Computed values

compound & system & theory & remark & result \\
\hline
C (interstitial) at the Al$_{3}$Sc/TiN coincidence interface ((111)∥(111), N-terminated TiN) & 1 solute per 0.87 nm², 1:4 surface unit cell match, twist angle 0°, TiN strain -3.4% and -3.4% & r2SCAN meta-GGA & not checked against measurements; an idealized interface, with no sites tried inside the TiN & segregation energy at the most stable site, relative to an interstitial site in bulk Al$_{3}$Sc (negative = favourable) 0.09 eV \\
interstitial B at the Σ5 (310)[001] STGB in L1_2-ordered Al$_{3}$Sc & area per solute atom of 1.06 nm² & r2SCAN meta-GGA & not checked against measurements & segregation energy at the most stable site, relative to an interstitial site in bulk Al$_{3}$Sc (negative = favourable) -1.05 eV \\
interstitial N at the coincidence interface of Al3Sc(111) with Ta-terminated WC-type TaN(0001) & most stable interstitial site, one solute atom per 0.87 nm², matched at 1:4 surface cells, rotated by 0°, TaN strained by -1.6% and -1.6% & r2SCAN meta-GGA & not checked against measurements; an idealized interface, with no sites tried inside the TaN & solute segregation energy from a bulk interstitial position in Al$_{3}$Sc (negative for binding) -0.40 eV \\
interstitial H at the coincidence interface of Al3Sc(111) with Si-terminated 3C-SiC(111) & 1 solute per 1.16 nm², 4:13 surface unit cell match, twist angle 13.9°, SiC strain 4.1% and 4.1% & RPBE & not checked against measurements; an idealized interface, with no sites tried inside the SiC & segregation energy at the most stable site, relative to an interstitial site in bulk Al$_{3}$Sc (negative = favourable) -0.85 eV \\
B (interstitial) at the (111) Al$_{3}$Sc // (0001) Ti coincidence interface & solute coverage 1 atom per 0.87 nm², 1:4 coincidence cell, 0° rotation, Ti strained -1.6% and -1.6% & r2SCAN meta-GGA & not checked against measurements; an idealized interface, with no sites tried inside the Ti & segregation energy at the most stable site, relative to an interstitial site in bulk Al$_{3}$Sc (negative = favourable) -1.24 eV \\
interstitial C at the metastable form of the coincidence interface of Al3Sc(111) with N-terminated wurtzite AlN(000-1) & 1 solute per 1.16 nm², 4:13 surface unit cell match, twist angle 13.9°, AlN strain 3.2% and 3.2% & GGA-PBEsol & not checked against measurements; an idealized interface, with no sites tried inside the AlN; the clean interface may be only metastable & segregation energy at the most stable site, relative to an interstitial site in bulk Al$_{3}$Sc (negative = favourable) -1.51 eV \\